r2SCAN run on YCrB4-type TmAlB₄, element: Al finished: mean Al 2p3/2 core-level shift due to screening = 0.46 eV